First-principles data

Formula; System; Theory; Remark; Result
free-standing (001) slab of tetragonal (P42/nmc) HfO2 with 4 cation layers; hkl in the 3.6 × 3.6 × 5.2 Å cell setting, 2 H2O/25 Å² adsorbed on each face; one-shot HSE06 on r²SCAN+rVV10 orbitals and geometries; "not checked against measurements; the film left that phase as it relaxed, and what it became depends on the search"; "surface excess energy per unit area relative to the parent crystal and gaseous H2O at 0 K, averaged over both sides -0.182 J/m2; ΔE vs. bulk m-phase (P21/c) and free H2O at 0 K 83.2 meV per cation"
polar o-phase (Pca21) ZrO2 (101) film with 8 layers of metal ions and vacuum on both sides; polar c axis, -1.5% in-plane biaxial strain, unpassivated, face labels refer to the polarization before relaxation; r²SCAN+rVV10; "not checked against measurements; the film left that phase as it relaxed, and what it became depends on the search"; "surface excess energy per unit area, averaged over both sides and referenced to the equally strained crystal 2.045 J/m2; total energy referenced to the zero-strain bulk monoclinic phase (space group P21/c) 627.2 meV per cation; vacuum level offset ΔE_vac (positive polar face minus negative polar face) 0.01 eV"